Calculated properties

Q: What does r²SCAN give for Co at the fcc Cu Σ19(331)[1-10] symmetric tilt grain boundary (replacing the least crowded copper atom, one solute atom for every 1.11 nm²) (remark: this method missed its lab check)?
A: The solute binding energy relative to a substitutional site in bulk Cu, negative if bound is 0.04 eV.

Q: What does r2SCAN molecular dynamics give for one impact of a neutral 35 eV Ar atom on rearranged form of amorphous SiO2 with F (incident along the normal, on a line that passes 0.56 Å from F 1.4 Å below the top and 0.92 Å from Si 2.3 Å below the top, slab at 0 K, depths below the host's highest atom, negative above it) (remark: the total energy wasn't well conserved; one trajectory, not a mean; a learned potential made the glass)?
A: The change in potential energy ΔU at t = 495.9 fs is 13.61 eV and the change in potential energy ΔU at t = 537.9 fs is 13.39 eV.

Task: estimate the r2SCAN + a Boltzmann-Landauer line model result for a polycrystalline C11b WSi2 interconnect line with a 0.5 nm nonconducting liner (trench depth = 2 × width, 295 K, diffuse wall scattering, grains as long as the line is wide) (remark: not checked against measurements; some of the line model's inputs missed their lab checks; the grain boundaries' resistance may depend on the cell; the grain boundaries' resistance may not be converged; another form of a grain boundary would change it).
Answer: line resistance (8 nm trench width) 30000 Ω/μm, line resistance (10 nm trench width) 14600 Ω/μm, line resistance (15 nm trench width) 4090 Ω/μm, line resistance (20 nm trench width) 1700 Ω/μm and line resistance (50 nm trench width) 115 Ω/μm

Task: estimate the rev-vdW-DF2 result for Ru(tmm)(CO)3 adsorbed on Ru(0001) precovered with 7.5 H per nm² (1.59 nm² cell, tmm: trimethylenemethane) (remark: this method missed its lab check on clean surfaces; an adsorbed state may be short-lived).
Answer: adsorption energy (negative values indicate binding) -3.10 eV and E_ads − E_ads(clean surface), positive if weaker 0.30 eV

Task: estimate the r²SCAN result for a complex of substitutional P on the Si site and a native C interstitial in 4H-SiC (4H polytype, charge -1, C1 but nearly Cs symmetry, local vibrational mode: the highest of 3, an asymmetric C-C-P stretch).
Answer: fraction of the mode's kinetic energy localized on the defect's C atom 0.67, modal kinetic energy fraction (one C at 1.45 Å from the defect C) 0.27, fraction of the mode's kinetic energy localized on the defect's P atom 0.05 and polar angle θ of the displacement relative to c (defect C) 66 deg

Task: estimate the B2GP-PLYP-D3(BJ)//ωB97X-D3(BJ) result for the gas-phase dissociative electron attachment e⁻ + WCl3Br2 → WCl3Br + Br⁻ (remark: not checked against measurements).
Answer: thermodynamic energy threshold E_thr at 0 K -0.93 eV

Task: estimate the r²SCAN result for an interstitial N2 molecule in amorphous InGaZnO4 (cooled at 270 K/ps) (at a site beside a void where it rests at charge 0 as an N2 molecule, with N bonded to no metal, and N bonded to no metal, Fermi level at the conduction band minimum, against N2 gas) (remark: a learned potential made the glass; not checked against measurements; without dispersion; one site in one model).
Answer: E_form, charge state 0 0.77 eV

Q: What does optB88-vdW//rev-vdW-DF2 give for CH3CNC(CH2)CH2(a) → CH2C(CH2)NCCH2(a) + H(a) on the Al-terminated (001) face of θ-CuAl2 (remark: the same calculation in rev-vdW-DF2 missed its lab check; the surface itself rearranges)?
A: The Ea from the adsorbed reactant is 0.92 eV.

Task: estimate the PBE0-D3(BJ) result for gaseous ZnF.
Answer: μ 2.98 D, energy of the highest-lying occupied molecular orbital -6.91 eV, calculated ΔE_HOMO-LUMO 3.27 eV, E_ZPVE 3.6 kJ/mol, standard molar entropy at 298 K 233 J/(mol K) and harmonic wavenumber of the strongest infrared band 608 cm^-1

Q: What does GGA-PBEsol give for B3-type AlN with B at 8.33% cation-site occupancy (relaxed lattice parameters and positions (zero stress), one Al44B4N48 SQS, no configurational averaging) (remark: not checked against measurements)?
A: The energy above the wurtzite phase is 42.4 meV per formula unit.

Task: estimate the DLPNO-CCSD(T)/CBS//B3LYP-D4 plus ωB97M-V/SMD solvation result for the aqueous cleavage of the Si-Si bond of Si(OH)3-SiH3 (a cluster model of silicon) by HF with H3O⁺ (3 further explicit waters, etchant at 1 mol/L, its parts already together, an alternative to the lowest path found, associative path) (remark: this method missed its lab check).
Answer: ΔG‡ at 25 °C (maximum rise in G from the reactants or any prior minimum) 107.0 kJ/mol

Task: estimate the r2SCAN ΔSCF on r2SCAN+rVV10 geometries result for a Cl atom (in Cl2HSi; bonded to Si, and to Zr of the surface; one of 2 alike) of reacted SiHCl3 (split into Cl2HSi (on O and Zr) and Cl (on Zr)) on clean m-ZrO2(-111) (surface concentration Γ = 0.75 nm⁻²) (remark: its lab check passed, but had no case like this; other products may be lower).
Answer: Cl 2p3/2 binding energy (referenced to the vacuum level of the adsorbate-free surface, calibrated to one measured line) 205.55 eV

Q: What does harmonic transition-state theory on RPBE//rev-vdW-DF2 give for the reaction Ti(CH3CH(CH3)O)4(NH2)* → Ti(CH3CH(CH3)O)4* + NH2* on N/Ti-terminated TiN(100)?
A: The log₁₀ of the forward rate constant kf (s⁻¹) at 200 °C is 3.3, the log₁₀ of the forward rate constant kf (s⁻¹) at 300 °C is 5.1, the log₁₀ of the forward rate constant kf (s⁻¹) at 400 °C is 6.3 and the 300 °C reverse rate constant per site at unit coverages, log10(k/s⁻¹) is 7.5.

Task: estimate the r2SCAN+rVV10//rev-vdW-DF2 result for adsorbed atomic H on Si-terminated, (112)-oriented tetragonal MoSi2 predosed with N to a coverage of 9.7 × 10¹⁴ atoms/cm² (in-plane cell area 1.24 nm²) (remark: the same calculation in rev-vdW-DF2 missed its lab check on clean surfaces; the surface itself rearranges; the layer rearranges into a lower form than its reference; may include a further rebuilding of the surface).
Answer: formation energy w.r.t. H2 gas -0.66 eV and E_ads − E_ads(clean surface), positive if weaker -0.03 eV

Task: estimate the LC-ωPBE-D3(BJ)/SMD//B3LYP-D4 result for F⁻ attack on SiH2(SiH3)–H (molecular model of silicon) in water with rupture of the Si–H bond (explicit solvation by 3 further H2O, 1 mol dm⁻³ etchant, by an associative mechanism) (remark: this method missed its lab check).
Answer: ΔG‡ at 25 °C (maximum rise in G from the reactants or any prior minimum) 118.6 kJ/mol and common logarithm of the transition-state theory (TST) rate per bond per second in 1 molar etchant at 25 °C -8.0

Q: What does harmonic transition-state theory on RPBE//rev-vdW-DF2 give for the reaction Hf(N(CH3)2)* → Hf* + N(CH3)2* on Hf/N-terminated HfN(100) (remark: the program warned about an electronic state)?
A: The log₁₀ of the forward rate constant kf (s⁻¹) at 200 °C is 0.6, the log₁₀ of the forward rate constant kf (s⁻¹) at 300 °C is 2.7, the log₁₀ of the forward rate constant kf (s⁻¹) at 400 °C is 4.2 and the 300 °C reverse rate constant per site at unit coverages, log10(k/s⁻¹) is 6.7.